formula & system & theory & remark & Ru 3d5/2 binding energy shift relative to the substrate peak [eV] \\
\hline
bare, unpassivated (110) RuAl & surface Ru atom (bonded to 6 Al and 4 Ru, and to N of the adsorbate; 0.2 Å above the adsorbate-free surface's top heavy atom) beside reacted N2O (split into N2 (on Ru) and O (on Al and Ru)), adsorbate coverage of 1.00 per nm² & PBEsol ΔSCF on r2SCAN+rVV10 geometries & its lab check passed, but had no case like this; other products may be lower & 0.43 \\